At the r2SCAN level, Fr2Be3S4 (Ibam, #72) shows an electrons per atom (filled shells, S 3p) of 4.8 and a band centre from the valence band top (filled shells, S 3p) of -1.77 eV.
According to HSE06, RbMgTiBr6 (C2/c) has a calculated least direct gap of 2.65 eV.